compound & system & functional & remark & result \\
\hline
an O vacancy near the interface of HfO2/SiO2 on Si0.75Ge0.25(001) strained to Si & 0.3 Å into the Si0.75Ge0.25 from interface 1, the upper (001) face of Si0.75Ge0.25 against SiO2, total charge 0, reaction: Si-Si + H2S → Si-SH + H-Si & HSE06 + transition-state theory with a kT/h prefactor & one path at one site in one model; an end point may not be fully relaxed; more than one step, with one saddle converged; not checked against measurements & log10 k$_{f}$ (k$_{f}$ in s⁻¹, ZPE-corrected) at 125 °C -10.8; log10 k$_{f}$ (k$_{f}$ in s⁻¹, ZPE-corrected) at 400 °C -0.9 \\
Ge dangling bond back-bonded to three Si atoms near the SiO$_{2}$/relaxed Si$_{0.75}$Ge$_{0.25}$(001) interface & 0.5 Å into the Si0.75Ge0.25 from interface 2, total charge 0, reaction: Ge• + HCl → Ge-Cl + H & r2SCAN+rVV10 + transition-state theory with a kT/h prefactor & one path at one site in one model; the released atom ends up bonded, not free; not checked against measurements & log10 k$_{f}$ (k$_{f}$ in s⁻¹, ZPE-corrected) at 125 °C 2.9; log10 k$_{f}$ (k$_{f}$ in s⁻¹, ZPE-corrected) at 400 °C 7.2; log10(k$_{rev}$/s⁻¹) with zero-point energy correction at 125 °C 3.7; log10(k$_{rev}$/s⁻¹) with zero-point energy correction at 400 °C 7.7 \\
Ge dangling bond, two Ge and one Si backbonds, near the SiO$_{2}$/Si$_{0.25}$Ge$_{0.75}$(001) interface with relaxed Si$_{0.25}$Ge$_{0.75}$ & 0.5 Å into the Si0.25Ge0.75 from interface 2, total charge 0, reaction: Ge-H → bare Ge + H on a nearby anion & HISS + transition-state theory with a kT/h prefactor & one path at one site in one model; the same calculation in HSE06 missed its lab check & log10 k$_{f}$ (k$_{f}$ in s⁻¹, ZPE-corrected) at 125 °C -24.7; log10 k$_{f}$ (k$_{f}$ in s⁻¹, ZPE-corrected) at 400 °C -9.1; log10(k$_{rev}$/s⁻¹) with zero-point energy correction at 125 °C 0.6; log10(k$_{rev}$/s⁻¹) with zero-point energy correction at 400 °C 5.8 \\
an O vacancy near the interface of Al2O3 on Al0.25Ga0.75N(0001) & 2.7 Å into the amorphous Al2O3 from interface 1, the Ga face, (0001), of Al0.25Ga0.75N against Al2O3, total charge +2, reaction: H in the O vacancy + H on a nearby anion → the vacancy + H2 & HISS + transition-state theory with a kT/h prefactor & one path at one site in one model; not checked against measurements & log10 k$_{f}$ (k$_{f}$ in s⁻¹, ZPE-corrected) at 125 °C -1.4; log10 k$_{f}$ (k$_{f}$ in s⁻¹, ZPE-corrected) at 400 °C 4.7 \\
C DB backed by three Si atoms near the interface of SiO$_{2}$ with the polar faces of 4H-SiC, interface model 4 & 0.7 Å into the 4H-SiC from interface 2, the C face, (000-1), of 4H-SiC against SiO2, total charge 0, reaction: C• + H2 → C-H + H & HSE06 + transition-state theory with a kT/h prefactor & one path at one site in one model; this method missed its lab check & log10 k$_{f}$ (k$_{f}$ in s⁻¹, ZPE-corrected) at 125 °C 9.1; log10 k$_{f}$ (k$_{f}$ in s⁻¹, ZPE-corrected) at 400 °C 10.9; log10(k$_{rev}$/s⁻¹) with zero-point energy correction at 125 °C 9.5; log10(k$_{rev}$/s⁻¹) with zero-point energy correction at 400 °C 11.1 \\
an O vacancy near the interface of amorphous Al2O3 on SnO(001) & 2.7 Å into the SnO from interface 1, total charge 0, reaction: the O vacancy + H2 → 2 H on its cations & RPBE + transition-state theory with a kT/h prefactor & one path at one site in one model; not checked against measurements & log10 k$_{f}$ (k$_{f}$ in s⁻¹, ZPE-corrected) at 125 °C 0.8; log10 k$_{f}$ (k$_{f}$ in s⁻¹, ZPE-corrected) at 400 °C 6.0; log10(k$_{rev}$/s⁻¹) with zero-point energy correction at 125 °C 3.1; log10(k$_{rev}$/s⁻¹) with zero-point energy correction at 400 °C 7.4 \\
an O vacancy near the interface of amorphous SiO2 on β-Ga2O3(-201) & 0.9 Å into the β-Ga2O3 from interface 2, total charge +1, reaction: H in the O vacancy → the vacancy + H on a nearby anion & HSE06 + transition-state theory with a kT/h prefactor & one path at one site in one model; not checked against measurements & log10 k$_{f}$ (k$_{f}$ in s⁻¹, ZPE-corrected) at 125 °C -5.8; log10 k$_{f}$ (k$_{f}$ in s⁻¹, ZPE-corrected) at 400 °C 2.1 \\
an O vacancy near the interface of SiO2 on the polar faces of GaN & 6.1 Å into the amorphous SiO2 from interface 1, the Ga face, (0001), of GaN against SiO2, total charge 0, reaction: Si-Si + HF → Si-F + H-Si & r2SCAN + transition-state theory with a kT/h prefactor & one path at one site in one model; may include a change elsewhere in the stack; not checked against measurements & log10 k$_{f}$ (k$_{f}$ in s⁻¹, ZPE-corrected) at 125 °C 1.1; log10 k$_{f}$ (k$_{f}$ in s⁻¹, ZPE-corrected) at 400 °C 6.2; log10(k$_{rev}$/s⁻¹) with zero-point energy correction at 125 °C -36.3; log10(k$_{rev}$/s⁻¹) with zero-point energy correction at 400 °C -16.0 \\
O_3≡Si• defect near the SiO$_{2}$/Si(001) interface (model 2) & 2.6 Å into the amorphous SiO2 from interface 1, total charge 0, reaction: Si-Cl + H2O → Si-OH + HCl & HSE06 + transition-state theory with a kT/h prefactor & one path at one site in one model; not checked against measurements & log10 k$_{f}$ (k$_{f}$ in s⁻¹, ZPE-corrected) at 125 °C -0.6; log10 k$_{f}$ (k$_{f}$ in s⁻¹, ZPE-corrected) at 400 °C 5.2; log10(k$_{rev}$/s⁻¹) with zero-point energy correction at 125 °C -7.1; log10(k$_{rev}$/s⁻¹) with zero-point energy correction at 400 °C 1.3 \\
an O vacancy near the interface of Al-doped HfO2/SiO2 on Si(001) & 0.8 Å into the amorphous SiO2 from interface 2, the first interface of SiO2 with HfO2, total charge 0, reaction: Si-Si + H2O → Si-OH + H-Si & r2SCAN + transition-state theory with a kT/h prefactor & one path at one site in one model; an end point may not be fully relaxed; not checked against measurements & log10 k$_{f}$ (k$_{f}$ in s⁻¹, ZPE-corrected) at 125 °C -5.1; log10 k$_{f}$ (k$_{f}$ in s⁻¹, ZPE-corrected) at 400 °C 2.5; log10(k$_{rev}$/s⁻¹) with zero-point energy correction at 125 °C -22.5; log10(k$_{rev}$/s⁻¹) with zero-point energy correction at 400 °C -7.8 \\
a Ga dangling bond (backed by three N) near the interface of SiO2 on the polar faces of Al0.25Ga0.75N & 0.6 Å into the Al0.25Ga0.75N from interface 1, the metal face, (0001), of Al0.25Ga0.75N against SiO2, total charge 0, reaction: among the atoms of Ga-H + H′2, a step that breaks Ga-H and H-H and forms Ga-O and H-H & r2SCAN + transition-state theory with a kT/h prefactor & one path at one site in one model; a more direct path may be much lower; the H2 is bound to the site; not checked against measurements & log10 k$_{f}$ (k$_{f}$ in s⁻¹, ZPE-corrected) at 125 °C 6.1; log10 k$_{f}$ (k$_{f}$ in s⁻¹, ZPE-corrected) at 400 °C 9.1 \\
near-interface V_O, SiO$_{2}$ on Si-strained Si$_{0.5}$Ge$_{0.5}$(001) & 2.0 Å into the amorphous SiO2 from interface 1, total charge 0, reaction: Si-Si + H2 → Si-H + H-Si & RPBE + transition-state theory with a kT/h prefactor & one path at one site in one model; may include a change elsewhere in the stack; not checked against measurements & log10 k$_{f}$ (k$_{f}$ in s⁻¹, ZPE-corrected) at 125 °C -10.9; log10 k$_{f}$ (k$_{f}$ in s⁻¹, ZPE-corrected) at 400 °C -0.9; log10(k$_{rev}$/s⁻¹) with zero-point energy correction at 125 °C -12.3; log10(k$_{rev}$/s⁻¹) with zero-point energy correction at 400 °C -1.8 \\
a regular Al-O bond near the interface of Al2O3 on GaN(0001) & 1.1 Å into the amorphous Al2O3 from interface 2, the N face, (000-1), of GaN against Al2O3, total charge 0, reaction: Al-O + H2 → Al-H + H-O & HSE06 + transition-state theory with a kT/h prefactor & one path at one site in one model; not checked against measurements & log10 k$_{f}$ (k$_{f}$ in s⁻¹, ZPE-corrected) at 125 °C -8.4; log10 k$_{f}$ (k$_{f}$ in s⁻¹, ZPE-corrected) at 400 °C 0.5; log10(k$_{rev}$/s⁻¹) with zero-point energy correction at 125 °C 8.8; log10(k$_{rev}$/s⁻¹) with zero-point energy correction at 400 °C 10.7 \\
silicon dangling bond backed by one germanium, one oxygen and one silicon atom near the interface of HfO$_{2}$/SiO$_{2}$ on Si$_{0.5}$Ge$_{0.5}$(001) strained to the silicon lattice & 0.4 Å into the Si0.5Ge0.5 from interface 4, the lower (001) face of Si0.5Ge0.5 against SiO2, total charge 0, reaction: Si-H + H′2 → Si-H′ + HH′ & RPBE + transition-state theory with a kT/h prefactor & one path at one site in one model; the same calculation in HSE06 missed its lab check & log10 k$_{f}$ (k$_{f}$ in s⁻¹, ZPE-corrected) at 125 °C -15.7; log10 k$_{f}$ (k$_{f}$ in s⁻¹, ZPE-corrected) at 400 °C -3.8 \\
•GeO_3 dangling-bond defect in the near-interface region of a nitrided GeO$_{2}$/Ge(001) stack & 5.1 Å into the amorphous GeO2 from interface 1, total charge 0, reaction: Ge• + H2O → Ge-OH + H & HISS + transition-state theory with a kT/h prefactor & one path at one site in one model; the released atom ends up bonded, not free; an end point may not be fully relaxed; more than one step, with one saddle converged; not checked against measurements & log10 k$_{f}$ (k$_{f}$ in s⁻¹, ZPE-corrected) at 125 °C -6.8; log10 k$_{f}$ (k$_{f}$ in s⁻¹, ZPE-corrected) at 400 °C 1.5 \\
an N dangling bond (backed by two Si and one Ga) near the interface of Si3N4 on the polar faces of Al0.25Ga0.75N & 1.5 Å into the amorphous Si3N4 from interface 1, the metal face, (0001), of Al0.25Ga0.75N against Si3N4, total charge 0, reaction: N-H + H′2 → N-H′ + HH′ & r2SCAN+rVV10 + transition-state theory with a kT/h prefactor & one path at one site in one model; not checked against measurements & log10 k$_{f}$ (k$_{f}$ in s⁻¹, ZPE-corrected) at 125 °C -4.5; log10 k$_{f}$ (k$_{f}$ in s⁻¹, ZPE-corrected) at 400 °C 2.9; log10(k$_{rev}$/s⁻¹) with zero-point energy correction at 125 °C -4.5; log10(k$_{rev}$/s⁻¹) with zero-point energy correction at 400 °C 2.9 \\
O-vacancy defect near the interface between SiO$_{2}$ and Ge(001) & 0.5 Å into the amorphous SiO2 from interface 1, total charge 0, reaction: Si-Ge + H2O → Si-OH + H-Ge & HISS + transition-state theory with a kT/h prefactor & one path at one site in one model; may include a change elsewhere in the stack; more than one step, with one saddle converged; not checked against measurements & log10 k$_{f}$ (k$_{f}$ in s⁻¹, ZPE-corrected) at 125 °C 1.2; log10 k$_{f}$ (k$_{f}$ in s⁻¹, ZPE-corrected) at 400 °C 6.2; log10(k$_{rev}$/s⁻¹) with zero-point energy correction at 125 °C -7.3; log10(k$_{rev}$/s⁻¹) with zero-point energy correction at 400 °C 1.2 \\